Within GGA-PBEsol, ZnCN2 [R-3m] (remark: doubtful) is found to have a harmonic mean of the directional hole effective masses of 0.870 m0.
Within TM, Al3B2As5 [Imm2] is found to have a harmonic mean of the directional hole effective masses of 0.236 m0.
AuCsO [Cmcm] was studied in r2SCAN meta-GGA (remark: doubtful), where its harmonic mean of the directional hole effective masses equals 1.920 m0.
BaSrHf2O6 [Imm2] was studied in DFT-LDA (remark: doubtful), where its harmonic mean of the directional hole effective masses equals 2.430 m0.
Within GGA-PBEsol, SrTeF6 [C2/m] (remark: doubtful) is found to have a harmonic mean of the directional hole effective masses of 1.152 m0.
Within HSE06 hybrid DFT, Bi2MgSrCs2 [P-4m2] (remark: doubtful) is found to have a harmonic mean of the directional hole effective masses of 0.729 m0.
Within r2SCAN meta-GGA, GaAl3P3N [Pmm2] is found to have a harmonic mean of the directional hole effective masses of 0.360 m0.
Zn4Ra2AsP3 [Amm2] was studied in r2SCAN meta-GGA (remark: doubtful: the gap is so narrow that the bands may be inverted), where its harmonic mean of the directional hole effective masses equals 0.279 m0.
Sn2Si5Ge [Pm] was studied in HSE06 hybrid DFT, where its harmonic mean of the directional hole effective masses equals 0.182 m0, its Hill shear modulus equals 52.31 GPa, its Hill-averaged Young's modulus equals 127.8 GPa, its maximum zone-centre vibrational frequency of the computational cell equals 481.9 cm⁻¹, its E_mix (ref. SnGe3 and SnSi3, both Pmn21) equals 5.532 meV/atom and its νH equals 0.222.
HgMg4SeTe4 [Imm2] was studied in DFT-LDA, where its harmonic mean of the directional hole effective masses equals 0.317 m0.
Within MGGAC, CaNaAsO4 [I-4] (remark: doubtful) is found to have a harmonic mean of the directional hole effective masses of 9.149 m0.
Within GGA-PBEsol, SrAl2Te2Se2 [Pnc2] is found to have a harmonic mean of the directional hole effective masses of 0.381 m0, a Hill shear modulus of 17.70 GPa, a Hill-averaged Young's modulus of 44.20 GPa, a maximum zone-centre vibrational frequency of the computational cell of 400.2 cm⁻¹, an E_mix (ref. SrAl2Te4 and SrAl2Se4, both P4/nbm) of 19.06 meV/atom and a νH of 0.249.
CsNO2 [Cm] was studied in GGA-PBEsol (remark: doubtful), where its harmonic mean of the directional hole effective masses equals 3.068 m0.
Within r2SCAN meta-GGA, TeSO4 [Ima2] is found to have a harmonic mean of the directional hole effective masses of 3.703 m0.
Na2ZnMgF6 [Fm-3m] was studied in DFT-LDA (remark: doubtful), where its harmonic mean of the directional hole effective masses equals 3.695 m0.
Within GGA-PBEsol, Hf2LiN3 [P-3m1] is found to have a harmonic mean of the directional hole effective masses of 0.746 m0, a Hill shear modulus of 91.50 GPa, a Hill-averaged Young's modulus of 227.3 GPa, a C11 of 427.6 GPa and a C12 of 110.2 GPa.
K3Rb5S4 [Pm] was studied in mBEEF, where its harmonic mean of the directional hole effective masses equals 2.252 m0.
InSc2YN4 [I-4m2] was studied in optB88-vdW, where its harmonic mean of the directional hole effective masses equals 0.333 m0.
Within r2SCAN meta-GGA, SrFe2O6 [P-31m] (remark: not the ground state; doubtful) is found to have a harmonic mean of the directional hole effective masses of 5.676 m0.
Within r2SCAN meta-GGA, ScGaAl3As5 [Imm2] is found to have a harmonic mean of the directional hole effective masses of 0.497 m0.
Within SCAN, HgMg3S4 [Cmmm] (remark: doubtful) is found to have a harmonic mean of the directional hole effective masses of 0.486 m0.
Within mTASK, Ga2Na2SSe3 [C2] is found to have a harmonic mean of the directional hole effective masses of 0.820 m0.
Cu2CdGeS2Se2 [Fmm2] was studied in r2SCAN meta-GGA, where its harmonic mean of the directional hole effective masses equals 0.469 m0.
Within r²SCAN+D3(BJ)-ATM, CaTeO4 [P2/c] is found to have a harmonic mean of the directional hole effective masses of 3.023 m0.
LuLiSi2O6 [R-3] was studied in r2SCAN meta-GGA, where its harmonic mean of the directional hole effective masses equals 1.732 m0 and its maximum zone-centre vibrational frequency of the computational cell equals 818.0 cm⁻¹.
AuSr2O2Br [R-3m] was studied in GGA-PBEsol (remark: doubtful), where its harmonic mean of the directional hole effective masses equals 5.801 m0.
Within HSE06+D3(BJ), In2Si4O11 [P-1] (remark: doubtful) is found to have a harmonic mean of the directional hole effective masses of 5.999 m0.
BaSbH [R3m] was studied in GGA-PBEsol (remark: doubtful: the gap is so narrow that the bands may be inverted), where its harmonic mean of the directional hole effective masses equals 0.216 m0.
Within BEEF-vdW, SnGeSSe [Pmmn] (remark: doubtful: it relaxed to a cell whose proportions differ from the given one's by over 8%) is found to have a harmonic mean of the directional hole effective masses of 0.203 m0.
Within DFT-LDA, TaAg3S3Se [R3m] is found to have a harmonic mean of the directional hole effective masses of 0.642 m0.
NaLiCd2I6 [Cm] was studied in PBEsol+D3 (remark: doubtful), where its harmonic mean of the directional hole effective masses equals 0.721 m0.
Ag2Ba2S2Se [C2/m] was studied in N12 (remark: doubtful), where its harmonic mean of the directional hole effective masses equals 0.619 m0.